DFT results

Cd$_5$HgSe$_6$ (space group P-3m1, #164) | MACE-MPA-0 (machine-learned potential) | V/N 23.9 Å³/atom
PtPd$_2$NiSi$_4$ (space group Pm, #6), +0.75% (001) biaxial strain | SevenNet-l3i5 (machine-learned potential) | V/N 14.6 Å³/atom
Cd$_3$S$_2$Se (space group C2/m, #12), -3.6% biaxial strain in (001), no Poisson relaxation | PET-MAD-S 1.6 (machine-learned potential) | energy difference ΔE with respect to the unstrained lattice 32.77 meV atom⁻¹ | ⟨σ$_∥$⟩ (tension positive) -7.506 GPa
GaBCO, sheet, at the lattice parameters of AlBCO | r²SCAN | calculated E$_{gap}$ 1.77 eV
YScTa2O8 (space group C2) | MACE-MPA-0 (machine-learned potential) | bulk modulus B 156 GPa
RbSbO$_2$ (space group C2/c, #15), at the lattice parameters of CsSbO$_2$ | HSE06@PBE | calculated E$_{gap}$ 3.29 eV
MgTi$_4$O$_8$ (space group R-3m, #166), +1.6% (0001) biaxial strain | GFN1-xTB (tight binding) | DOS near E$_F$ (about ±0.4 eV) 0.718 states/eV per atom
Mg$_2$PbBr$_6$, sheet | PW91 | EA 3.53 eV